Simulation summary

Crystal  Method  Remark  Standard deviation of the (+1/-1) charge transition level over sites [eV]  Site-to-site spread (1σ) in the (+1/-1) defect level position above E_v [eV]
one N atom replacing one O atom in a-InGaZnO4 at a reduced density of 4.75 g/cm³  DFT-r2SCAN  a learned potential made the glass; not checked against measurements, and a related check on crystals missed  0.18  0.27